Computed values

- an isolated pair of neutral Na atoms, lowest electronic state found, head-on collision, by centre-of-mass energy: scalar-relativistic PBE0 (remark: not checked against measurements) internuclear separation at closest approach for E = 1 eV 1.877 Å, internuclear separation at closest approach for E = 3 eV 1.578 Å, internuclear separation at closest approach for E = 10 eV 1.267 Å, internuclear separation at closest approach for E = 30 eV 1.027 Å, internuclear separation at closest approach for E = 100 eV 0.782 Å, internuclear separation at closest approach for E = 300 eV 0.516 Å
- the gas-phase abstraction SiHCl3 + CH3 → SiCl3 + CH4: ωB97M-V//ωB97X-D3(BJ) Eckart tunneling coefficient of the highest-lying transition state at 100 °C 1.8, Eckart tunneling coefficient of the highest-lying transition state at 200 °C 1.5, Eckart tunneling coefficient of the highest-lying transition state at 300 °C 1.3, Eckart tunneling coefficient of the highest-lying transition state at 400 °C 1.2
- the aqueous conversion of [Cd(OH)4]²⁻ (tetrahedral, singlet) to [Cd(OH)4(H2O)]²⁻ (trigonal bipyramidal, singlet), balanced by liquid water: ωB97M-V/SMD//B3LYP-D4 with 12 explicit outer waters and a learned potential's vibrations (remark: not checked against measurements; unsure by about 10 kJ/mol) standard Gibbs free energy change at 25 °C 23.0 kJ mol⁻¹
- BMe3 adsorbed on β-Si3N4(0001) with 6.0 NH2 and 6.0 NH per nm², molecular adsorbate, areal density 0.67 nm⁻²: r2SCAN+rVV10 E_def(surface) 0.42 eV, E_def(adsorbate) 0.95 eV, interaction energy between the deformed adsorbate and the deformed surface -2.23 eV, E_ads,nl (nonlocal dispersion part of the adsorption energy) -0.33 eV
- H interstitial in amorphous In-Ga-O (In:Ga = 2:1), N = 180 atoms, sample 5: HSE06 (relaxed in HSE06) + transition-state theory with r2SCAN prefactors (remark: a learned potential made the glass; the activation energy is too high, to judge by measurements) activation energy Ea for diffusion of the defect with charge +1 between 100 and 400 °C 1.19 eV, log10 of the diffusion pre-exponential factor D0 in cm²/s, charge state +1, 100 to 400 °C -1.5
- SiO2 on the (0001) and (000-1) surfaces of 4H-SiC, Si atom (bonded to 3 C at 1.84 to 1.86 Å; 2.1 Å from the defect's centre; 5.8 Å into the 4H-SiC from the interface at the Si face (0001) of 4H-SiC) at a C vacancy with 3 N in place of 3 Si beside it (charge +2; spin moment 1 μB; 3.7 Å into the 4H-SiC from the interface at the Si face (0001) of 4H-SiC) in a stack: HSE06 ΔSCF (remark: atoms' shifts narrowly missed their lab check; one small model of the interface; the mean of any spin-split line; includes a wider rearrangement of the stack; atoms move off their sites; the frozen core made Si's shifts 12% too large in test molecules) Si 2p binding energy shift with respect to the same atom without the defect 0.21 eV
- conversion of surface-bound cyclo[C(C)CCHCHCHCH] to cyclo[C(C)CCCHCHCH] by O adatoms, with OH* as co-product, on Ru(10-15): optB88-vdW//rev-vdW-DF2 (remark: not checked against measurements) ΔE_rxn (species adsorbed separately) 0.77 eV
- amorphous SiBCN with 8% H (modelled as Si28B24N54C8H10), one HF molecule, at one cell's lowest site, centred 2.58 Å from the nearest atom of the undisturbed glass, closest contact H to N 1.60 Å: r2SCAN on r2SCAN+rVV10 geometries (remark: not checked against measurements; the glass is a bond-switching model; for the intact gas, which may also react with the glass) gas insertion energy E_ins (w.r.t. the free gas, negative for binding) -0.70 eV
- adsorbed atomic H on substrate-free monolayer MoS2, at an adsorbate coverage of 0.72 per square nanometre: r2SCAN+rVV10 (remark: not checked against measurements) adsorption energy E_ads (negative = exothermic) -0.76 eV, adsorption energy with respect to 1/2 H2(g) 1.58 eV
- bare molybdenum(110), reaction AcOH → C2H3O* + O* + H* (in which further bonds part too; AcOH = acetic acid), at a gas pressure of 10 Pa, in a 1.12 nm² simulation cell: transition-state theory on r2SCAN+rVV10 (remark: this method missed its lab check on sticking probabilities; other bonds change too) decadic logarithm of the reverse reaction rate constant, k in s⁻¹, at 250 °C -16.7
- free-standing α-Ga2O3(11-20) thin film (corundum, R-3c, 6 cation layers), orientation given in the axes of a 5.0 × 5.0 × 13.4 Å cell, both faces clean: r2SCAN+rVV10 (remark: not checked against measurements) average bond length d_avg in cation layer 1 from the surface (mean of both sides of the slab) 1.930 Å, average bond length d_avg in cation layer 2 from the surface (mean of both sides of the slab) 1.967 Å, average bond length d_avg in cation layer 3 from the surface (mean of both sides of the slab) 1.985 Å
- Si-O bond breaking by aqueous F⁻ etchant in the Si(OH)3-OAl(OH)2(H2O) cluster model of Al silicate, 3 additional explicit water molecules, 1 M etchant, associative mechanism: LC-ωPBE-D3(BJ)/SMD//B3LYP-D4 (remark: this method missed its lab check; includes the metal's uptake of water; the metal may hold too few waters; forms with a further bridge, which can be much lower, were left out) Gibbs energy change ΔG for forming the prereaction complex from the separated reactants at 25 °C -12.6 kJ mol⁻¹, free energy of the Si–F bond-forming transition state TS1 relative to the isolated reactants at 25 °C 56.6 kJ mol⁻¹, relative Gibbs energy of the intermediate adduct (25 °C, separated reactants taken as zero) 14.3 kJ mol⁻¹, ΔG(isolated reactants → transition state 2) for cleavage of the Si–O bond at 25 °C 23.6 kJ mol⁻¹, ΔG(separated reactants → product complex) at 25 °C -1.6 kJ mol⁻¹
- low-density a-InGaZnO4 (ρ = 4.75 g/cm³), Ga atom (bonded to 4 O; 3.60 Å from the defect) at an O vacancy holding one H (charge -1; as H on metal; the missing O was bonded to 1 In, 1 Ga and 1 Zn; nearest metals Zn at 1.6 Å, Ga at 2.0 Å, In at 2.5 Å, Ga at 3.2 Å and Zn at 3.7 Å): DFT (r2SCAN) (remark: not checked against measurements; a learned potential made the glass; metals trap two of the electrons, and in HSE06 such forms are almost never as stable as charge +1; without the cell's charged background, about 0.2 eV higher per unit of positive charge; with the core hole its sign may differ) initial-state gallium 1s core-electron binding energy minus its mean value in the film without defects 0.35 eV, Ga 1s binding energy shift without final-state effects, relative to the same atom in the absence of the defect -0.03 eV
- amorphous In-Ga mixed oxide with a molar In-to-Ga ratio of 1:5, Ga atom (with a share of the trapped electrons; neighbours O at 1.92, 1.95 and 2.20 Å; nearest metal Ga at 2.81 Å; 1.52 Å from the defect) at an O vacancy holding one H (charge -1; as H on metal; the missing O was bonded to 1 In and 3 Ga; nearest metals Ga at 1.5 Å, Ga at 2.1 Å, Ga at 2.1 Å, In at 2.3 Å and In at 3.5 Å): DFT (r2SCAN) (remark: a learned potential made the glass; metals trap two of the electrons, and in HSE06 such forms are almost never as stable as charge +1) number of s electrons gained within the atom's sphere on introducing the defect 0.20
- N vacancy near the interface of Si3N4 on polar GaN surfaces, 5.3 Å into the amorphous Si3N4 from interface 2, the N face, (000-1), of GaN against Si3N4, total charge +2, reaction: H in the N vacancy → the vacancy + H on a nearby anion: hybrid DFT (HSE06) (remark: one path at one site in one model; a route with other bond changes is lower; not checked against measurements) forward activation energy 2.36 eV, barrier height for the reverse reaction 1.99 eV
- water-induced Zr–N bond breaking at an oxidized zirconium nitride surface under aqueous conditions (cluster model: ZrF3-NHZr(OH)3), pure-water hydrolysis, 3 explicit water molecules added: r2SCAN-D4/SMD//B3LYP-D4 (remark: this method missed its lab check; the metal has fewer neighbors than in many solids, so may react far more easily than its film; the metal may hold too few waters; ωB97M-V's barriers on metals are below measured ones; forms with a further bridge, which can be much lower, were left out) Δ‡G at 25 °C (greatest increase from the reactants or any preceding local minimum) 69.3 kJ mol⁻¹, log10 of the Eyring rate constant per bond (s⁻¹) in pure water at 25 °C 0.7